Task: estimate the PBEsol result for the band of the symmetric Si-Cl stretch of Cl bonded to Si (mixed with the Ge-Si stretch of Si bonded to three Cl and Ge; skeletal bend at Si bonded to three Cl and Ge; one mode per cell) at the reacting site after the step SiCl2(g) + Cl* → SiCl3* (at a surface Ge atom next to Si) on Cl:Si(001)-2×1 (2.4 nm² supercell) (remark: not checked against measurements; the product may have lower forms; rough, from few k-points).
Answer: IR intensity per cell summed over both in-plane directions 110 km/mol

Q: What does r²SCAN+rVV10 give for the band of the antisymmetric Si-O stretch of O bonded to two Si (one mode per cell) at the reacting site after the step O-H* + SiPh(OMe)3 → O-SiPh(OMe)2* + MeOH on hydroxylated (101) face of α-cristobalite SiO2 with 4.9 OH nm⁻² present as single silanols (1.6 nm² supercell) (remark: not checked against measurements; the product may have lower forms)?
A: The absolute IR intensity A per cell (E-field perpendicular to the surface) is 260 km/mol.